At the GGA-PBE level, ordered In$_{0.25}$Ga$_{0.75}$Sb (Pm) (-3% axial strain in the [001] direction) shows a V/N of 31.1 A^3/atom.
According to GGA-PBE, NaSrLaTeO6 (F-43m) has a V/N of 13.6 A^3/atom.
According to PET-OMat-S (machine-learned potential), Li2HfMoO6 (R3) (+0.8% biaxial strain in the (0001) plane) has a V/N of 11.7 A^3/atom.
At the GGA-PBE level, ordered Ge$_{0.5}$Si$_{0.5}$O$_2$ (P2$_1$) shows a V/N of 15.4 A^3/atom.